Crystal  Space group  System  Method  Remark  Result  experimental value
Ag₅Pb₂O₆  P3̄1m  -  r2SCAN  -  density of states N(E) averaged over approximately E_F ± 0.4 eV 0.098 states/eV per atom  -
MoNi4  I4/m  -  HSE06  -  density of states N(E) averaged over approximately E_F ± 0.4 eV 0.592 states/eV per atom; Voigt–Reuss–Hill shear modulus 93.57 GPa; VRH Young's modulus 249.0 GPa; elastic tensor component C11 341.7 GPa; elastic tensor component C12 179.4 GPa; elastic tensor component C13 210.1 GPa  Ni0.8Mo0.2 (alloy, Fm-3m): Young's modulus = 189 GPa (film, electrodeposited, 29 wt% Mo, about 6 nm grains, nanoindentation)
U4Re7Si6  Im-3m  Al substituting for Si, 1 in 12  rVV10+SOC  -  density of states N(E) averaged over approximately E_F ± 0.4 eV 0.928 states/eV per atom  -
Nb2CN  Cmc21  neutral Nb vacancy, 32-atom cell  LDA  -  density of states N(E) averaged over approximately E_F ± 0.4 eV 0.476 states/eV per atom  -
Nb₁₄VPt  P4/mmm  Ti_Nb center (site 1 of 5), site fraction 1/28  r2SCAN  -  density of states N(E) averaged over approximately E_F ± 0.4 eV 1.069 states/eV per atom  -
TiNi₆Zn  P4/mmm  Fe_Ni center (site 2 of 2), site fraction 1/24  PBEsol  -  density of states N(E) averaged over approximately E_F ± 0.4 eV 0.880 states/eV per atom; spin polarization near the Fermi level -25.48 %; net magnetic moment of the simulation cell (spin only) 6.396 μB; maximum local spin moment 2.551 μB  -
Co₂VSi₂  I4/mmm  -  MS-PBEl  -  density of states N(E) averaged over approximately E_F ± 0.4 eV 0.632 states/eV per atom  -
TiNbMo₆  Amm2  Ti_Mo× center (site 1 of 4), periodic cell with 32 atoms  PBEsol  -  density of states N(E) averaged over approximately E_F ± 0.4 eV 0.702 states/eV per atom  -
paramontroseite vanadium dioxide  Pnma  Ru_V center, dopant: Ru, 12.5%  r2SCAN  doubtful  density of states N(E) averaged over approximately E_F ± 0.4 eV 0.382 states/eV per atom; spin polarization near the Fermi level 96.94 %; net magnetic moment of the simulation cell (spin only) 5 μB; maximum local spin moment 0.998 μB  -
CuSn₂  Pnma  -  SG4  -  density of states N(E) averaged over approximately E_F ± 0.4 eV 0.402 states/eV per atom  -
YbCuAl2  C2/m  neutral Cu vacancy (site 2 of 2), 36-atom cell  HISS  -  density of states N(E) averaged over approximately E_F ± 0.4 eV 0.333 states/eV per atom  -
Ta₂WTe₃S₃  Cm  -  LDA  -  density of states N(E) averaged over approximately E_F ± 0.4 eV 0.307 states/eV per atom  -
BaIrRhO₆  P312  Liᵢ× center, periodic cell with 27 atoms  r2SCAN  doubtful: the average over energy may be far from the value at the Fermi level itself, and can even change the other way  density of states N(E) averaged over approximately E_F ± 0.4 eV 0.652 states/eV per atom  -
Ti₂AsPSe₈  C2/m  -  HSE06+D3(BJ)  -  density of states N(E) averaged over approximately E_F ± 0.4 eV 0.272 states/eV per atom  -
CaBi  P4/mmm  Cᵢ× center, periodic cell with 32 atoms  LDA  doubtful  density of states N(E) averaged over approximately E_F ± 0.4 eV 0.401 states/eV per atom  -
Y₃MnAl₃SiGe  P6̄  -  PBEsol  -  density of states N(E) averaged over approximately E_F ± 0.4 eV 0.514 states/eV per atom; spin polarization near the Fermi level -47.05 %; maximum local spin moment 1.997 μB; spin-orbit-induced magnetic anisotropy energy (positive for an easy axis) -0.033 meV per atom; magneto-crystalline anisotropy energy (MAE) per volume (positive values favour an easy axis) -0.277 MJ/m³; M_orb for the most magnetic atomic species 0.043 μB  -